Simulation summary

hybrid DFT (HSE06) gives a neutral vacancy on the carbon sublattice (site 3 of 3) in rhombohedral Ti3Zr2C5 [No. 166] (simulation box of 40 atoms) a density of states N(E) averaged over approximately EF ± 0.4 eV of 0.144 states/eV per atom.